compound & space group & case & method & defect formation energy [eV] \\
\hline
Li5Ti7O16 (lithium titanium oxide) & Pnnm, No. 58 & neutral vacancy on the O sublattice (V_O), oxygen-rich environment & r²SCAN & 5.70 \\
AlTiN2 (aluminum titanium nitride) & P4/mmm, No. 123 & neutral vacancy on the N sublattice (V_N), nitrogen-rich environment & r²SCAN & 3.19 \\